Calculations on BaPdCu2Ga4 (R-3m, no. 166) with DFT-r2SCAN yield a modulus of rigidity of 32.7 GPa, an E-modulus of 85.4 GPa, a transverse contraction ratio of 0.31, a volumetric mass density of 7.12 g/cm³, a hydrostatic bulk modulus of 72.5 GPa and an A^U of 2.3.
With r2SCAN+rVV10, we obtain for Y2SnTe (P4/mmm, no. 123) an Y-4d N(EF) per eV per Y atom of 0.30, a Sn-5s N(EF) per eV per Sn atom of 0.004, a Sn-5p N(EF) per eV per Sn atom of 0.30, a Te-5s N(EF) per eV per Te atom of 0.001 and a Te-5p N(EF) per eV per Te atom of 0.036.